First-principles data

[WC] alpha-CsSO2F: computed band gap = 4.64 eV
[HSE06@PBE] ordered GaSe0.5S0.5 (No. 186), +1.5% biaxial strain in the (0001) plane, other dimensions held: computed smallest direct gap = 1.673 eV
[PBEsol] CO2 (No. 180), at 6 GPa (remark: doubtful): mean electron mass = 1.13 m_e
[PBE] Co2ReCrP2 (No. 31): net moment = 0.49 μB/atom
[PBE] CuMgO2 (No. 129) (remark: doubtful: it includes the strain energy of another functional's geometry): energy of formation = -1.22 eV/atom
[PBEsol] NbWC (No. 160), on the lattice of WMoC: density of states within about 0.2 eV of the Fermi level = 0.572 states/eV per atom, mean Fermi velocity = 5.491 10⁵ m/s, Drude plasma energy (mean over directions) = 6.429 eV, Drude plasma energy (in the basal plane) = 6.534 eV, Drude plasma energy (along c) = 6.212 eV, resistivity times mean free path, ρλ (mean over directions) = 7.214 10⁻¹⁶ Ω m²
[LDA] ordered In0.25Ga0.25Al0.5Sb (No. 115) (remark: without LO-TO splitting): top optical phonon = 332 cm-1
[SCAN] ZnK4P2 (No. 166), +3% shear strain between [0001] and [1-100]: mean electron mass = 0.29 m_e
[rev-vdW-DF2] Fe2PCl (No. 99), +2% uniaxial strain along [110]: lattice constant a = 3.475 Å, lattice constant c = 5.617 Å, density = 4.361 g/cm³, mean distance to the nearest neighbour = 2.312 Å, shortest distance from P to its first shell of neighbours = 2.281 Å, longest distance from P to its first shell of neighbours = 2.281 Å
[LDA] BiSbTe3 (R3m): bulk modulus = 47 GPa
[PBEsol] ZnCaCd2Mg2Se6 (No. 8): computed smallest direct gap = 1.453 eV
[r²SCAN] sphalerite ZnTe, +3% uniaxial strain along [110]: energy relative to the unstrained cell = 5.198 meV/atom, uniaxial stress, positive in tension = 1.934 GPa
[PW91] Ni3In (No. 65), on the lattice of PdNi3: net moment = 0.14 μB/atom
[PBEsol] tetragonal HfO2, +4.5% biaxial strain in the (001) plane: mean in-plane stress, positive in tension = 23.82 GPa
[PBE] InAg9Sb2 (No. 187): computed band gap = 0.00 eV
[PBE] Cu2O (Pn-3m), +3% uniaxial strain along [111]: energy relative to the unstrained cell = 0.760 meV/atom, uniaxial stress, positive in tension = 0.508 GPa